Simulation summary

- cubic Sr₃AsN [Pm3̄m, No. 221], (110) facet: r2SCAN ionization potential 1.73 eV
- K2NiF4-type K₂MgF₄, (001) facet: r2SCAN ionization potential 6.72 eV
- hexagonal AuScO₂ [P6₃/mmc, No. 194], (101̄0) facet: r2SCAN+U+rVV10 ionization potential 5.22 eV
- stannite Cu₂ZnSnSe₄, (001) facet: r2SCAN ionization potential 4.92 eV
- tetragonal TlYTe₄ [P4/nbm, No. 125], (001) facet: r2SCAN ionization potential 3.42 eV
- orthorhombic SrGd₂O₄ [Pnma, No. 62], (001) facet: r2SCAN+rVV10 ionization potential 5.19 eV
- monoclinic HgWO₄ [C2/c, No. 15], (111) facet: r2SCAN ionization potential 7.71 eV
- tetragonal RbFeF₄ [P4/mmm, No. 123], (001) facet: r2SCAN+U ionization potential 6.34 eV